First-principles data

DFT-HSE06 predicts that Ag2MgGaF7 [No. 74] has a computed min. direct gap of 3.86 eV and a computed E_g^SOC of 3.74 eV.
r2SCAN+rVV10 gives Dy2AsS (010) [No. 59] a surface energy of 0.90 J/m^2.
r2SCANh predicts that rock-salt YN has a magnetic moment per atom of 0.00 μB/atom.
DFT-HSE06 gives TlAgV2O6 [No. 15] a static ε_r of 12.3.
DFT-r2SCAN predicts that Pd9Te4 [P21/c] has a ΔE_f of -0.32 eV per atom.
a learned potential, harmonic, on a structure that the potential relaxed and DFT didn't predicts that Zn2Fe(PO4)2 [P-3] has a MLIP-predicted lowest ω_opt(Γ) (< 0 if imaginary) of 96 1/cm, a maximum phonon frequency at Γ from a machine-learned interatomic potential (no NAC) of 1238 1/cm, a lowest vibrational wavenumber among modes that double the unit cell (machine-learned force field, negative when imaginary) of 47 1/cm, a MLIP minimum phonon frequency ω_min (negative if imaginary, otherwise 0) of 0 1/cm, a maximum phonon frequency (machine-learning potential) of 1305 1/cm and a first moment of the normalised phonon DOS from a machine-learned potential of 470 1/cm.
DFT-r2SCAN predicts that CaPb3 [Pm-3m] has a ΔE_f of -0.41 eV per atom.
DFT (LDA) gives Zr9W4B [P63/mmc] a ΔE_f of -0.10 eV per atom.
DFT-r2SCAN gives Y3Ir3Al (010) [No. 63] a vacuum work function of 2.43 eV.
DFT-PBEsol gives ZrSiS [No. 129] a ΔE_f of -1.34 eV per atom.
r2SCAN+rVV10 gives SrSm2S2F4 [No. 139] a shear modulus G of 56 GPa and a modulus of elasticity in tension of 143 GPa.
DFT-r2SCAN predicts that Y(CO3)2 [No. 15] has a magnetic moment per atom of 0.11 μB/atom.
DD-r2SCANH predicts that Ca4Al2Si2O11 [No. 5] has an offset of the lowest direct gap above the band gap computed with DD-r²SCANH of 0.00 eV.
r2SCAN+U predicts that Bi2FeGaO6 [No. 1] has a K_0 of 82 GPa.
r2SCAN+U gives MgFeCrO4 [P4122] a maximum magnetic moment on an individual atom of 3.79 μ_B, a net magnetization of 0.32 T and an energy of the lowest non-ferromagnetic order relative to the ferromagnetic state of -122 meV per magnetic atom.
DFT-r2SCAN predicts that a neutral Al vacancy in Zr2AlC MAX phase [P63/mmc] has a vacancy-induced Δμ_tot of 0.00 μ_B.